Computed values

formula, case, theory, remark, result
O vacancy with 2 N in place of 2 O beside it near the interface of amorphous Al₂O₃ on amorphous InGa₃Zn₂O₈, 0.3 Å into the amorphous InGa3Zn2O8 from interface 1, TASK, one site in one model; the defect moves or rebonds away from this site; includes a wider rearrangement of the stack; the same calculation in HSE06 missed its lab check, "ε(+4/+3) − E_VBM, a-InGa₃Zn₂O₈ 1.09 eV"
V_O + 2 H near the a-HfO₂/a-InGa₃Zn₂O₈ interface, 1.4 Å into the amorphous InGa3Zn2O8 from interface 1, TASK, one site in one model; one charge is only metastable; the passivant doesn't stay bonded at the defect; includes a wider rearrangement of the stack; the same calculation in HSE06 missed its lab check, "ε(+4/+3) − E_VBM, a-InGa₃Zn₂O₈ 5.09 eV; ε(+2/+1) − E_VBM, a-InGa₃Zn₂O₈ 5.69 eV; ε(+2/0) − E_VBM, a-InGa₃Zn₂O₈ 3.82 eV"